Calculated properties

Compound; Functional; Nearest-neighbor Ta-Ta distance (shortest) [Å]
the Σ29 (520)[001] symmetric tilt grain boundary in bcc Ta; r2SCAN; 2.59